Relaxed structures from a DFT study of these cases:
- the reaction GaCl3* + PMe3(g) → GaCl3(PMe3)* at a top Ga atom (originally bonded to 3 O) on bare β-Ga2O3(010)
- the reaction GaCl3(PMe3)* + 3 H* (on O) → Ga vacancy holding 3 H + GaCl3(PMe3)(g) at a top Ga atom (originally bonded to 3 O) on bare β-Ga2O3(010)
- the reaction Ga* + 3 HCl(g) + PMe3(g) → Ga vacancy holding 3 H + GaCl3(PMe3)(g) at a top Ga atom (originally bonded to 3 O) on bare β-Ga2O3(010)
- the etch reaction 1/2 Ga2O3(s) + 3 HCl(g) + PMe3(g) → GaCl3(PMe3)(g) + 1.5 H2O(g) of bulk Ga2O3 (C2/m)
- a top Ga atom (originally bonded to 3 O) carrying 3 Cl (the surface has 3 H on its O atoms) on bare β-Ga2O3(010)
- a top Ga atom (originally bonded to 3 O) carrying 3 Cl and 1 PMe3 (the surface has 3 H on its O atoms) on bare β-Ga2O3(010)

They can include metastable forms and reference structures, such as a clean host or a free molecule. Learned potentials proposed many of the starting structures, and made any amorphous part.

A slab (C3Cl3Ga48H12O72P), relaxed in r2SCAN+rVV10 with the first 40 atoms held:
139
Lattice="11.595 0 0 -2.9132 11.8541 0 0 0 27.5" pbc="T T F"
O 1.456 0.069 6.014
O 7.253 0.069 6.014
O 1.499 3.641 6.036
O 7.296 3.641 6.036
O 4.134 3.983 6
O 9.931 3.983 6
O -1.263 7.878 6
O 4.535 7.878 6
O 1.372 8.219 6.035
O 7.17 8.219 6.035
O 1.416 11.791 6.014
O 7.213 11.791 6.014
Ga 1.415 1.8 6.404
Ga 7.213 1.8 6.404
Ga -0.049 4.481 6.366
Ga 5.748 4.481 6.366
Ga 2.92 7.38 6.366
Ga 8.718 7.38 6.366
Ga 1.456 10.06 6.404
Ga 7.253 10.06 6.404
Ga 4.34 0.983 7.488
Ga 10.137 0.983 7.488
Ga 3.006 4.064 7.471
Ga 8.803 4.064 7.471
Ga -0.135 7.796 7.471
Ga 5.663 7.796 7.471
Ga -1.469 10.877 7.488
Ga 4.329 10.877 7.488
O 0.099 5.854 7.574
O 5.896 5.854 7.574
O 2.772 6.006 7.574
O 8.57 6.006 7.574
O 0.068 2.008 7.723
O 5.866 2.008 7.723
O 2.818 2.07 7.684
O 8.616 2.07 7.684
O 0.053 9.79 7.684
O 5.85 9.79 7.684
O 2.803 9.852 7.722
O 8.6 9.852 7.722
O 4.195 4.076 9.042
O 9.992 4.091 9.031
O -1.344 7.784 9.032
O 4.287 0.016 9.116
O 10.103 0.017 9.122
O 1.573 3.876 9.098
O 7.353 3.872 9.133
O 4.494 7.792 9.069
O 1.295 7.99 9.116
O -1.414 11.834 9.109
O 4.346 11.821 9.121
Ga 1.339 1.888 9.232
Ga 0.023 4.906 9.179
Ga 5.809 4.922 9.176
Ga 8.636 6.927 9.194
Ga 2.869 6.965 9.177
O 7.118 7.997 9.154
Ga 1.534 9.969 9.186
Ga 7.145 1.874 9.275
Ga 7.324 9.973 9.286
Ga 2.994 4.039 10.514
Ga 8.82 3.995 10.51
Ga -0.175 7.792 10.491
O 2.78 2.072 10.647
O 8.612 2.069 10.609
Ga 5.681 7.874 10.585
O 0.057 9.78 10.635
O 5.866 9.788 10.635
Ga 4.316 1.03 10.651
Ga 10.128 1.01 10.672
O 0.146 1.874 10.711
O 0.066 5.926 10.682
O 8.613 5.915 10.709
O 2.867 5.956 10.678
O 5.871 5.961 10.674
O 2.712 9.954 10.721
Ga 4.334 10.803 10.658
Ga -1.484 10.895 10.675
O 5.941 1.848 10.772
O 8.521 10.016 10.802
O 1.537 3.942 12.036
O 4.265 3.982 12.003
O 10.045 4.007 12.027
O -1.345 7.859 12.049
O 7.268 3.787 12.142
O 1.461 7.987 12.117
Ga 1.369 9.946 12.063
O 1.61 0.032 12.231
Ga 5.803 4.913 12.185
O 4.492 7.893 12.156
O 7.223 8.023 12.249
O 1.392 11.833 12.233
O 4.472 11.824 12.238
O 10.005 0.047 12.319
Ga 1.271 1.96 12.297
Ga 0.001 4.965 12.302
Ga 2.954 6.881 12.287
Ga 8.703 6.886 12.304
Ga 6.919 1.861 12.462
Ga 7.645 9.973 12.543
H 5.428 11.715 12.47
Ga 8.748 4.022 13.343
Ga 2.949 4.141 13.338
Ga 0.003 7.749 13.348
Ga 5.716 7.875 13.551
Ga 4.114 1.131 13.702
Ga 10.162 1.294 13.722
O 0.075 2.194 13.662
O 2.765 2.37 13.687
O 6.034 5.964 13.69
O 0.292 9.578 13.654
O 8.564 2.235 13.756
O 8.543 5.769 13.775
O 2.989 5.858 13.776
O 0.002 6.021 13.778
Ga -1.131 10.799 13.755
O 5.738 1.826 13.876
H 7.025 5.867 13.924
O 6.193 9.693 13.869
O 8.914 9.967 13.878
H 3.189 11.053 14.307
O 2.847 0.103 14.862
H 2.296 0.853 15.141
H 2.825 9.502 15.119
C 2.905 10.579 15.252
Cl 4.79 7.799 15.639
H 1.949 10.97 15.605
Ga 6.256 10.034 15.668
Cl 10.288 0.317 15.758
H 7.242 1.375 15.759
P 4.208 10.934 16.447
C 7.087 0.864 16.711
H 6.109 1.148 17.105
Cl 7.545 9.155 17.154
H 7.867 1.151 17.416
H 3.656 9.091 17.883
C 3.73 10.17 18.014
H 2.769 10.57 18.341
H 4.489 10.381 18.766
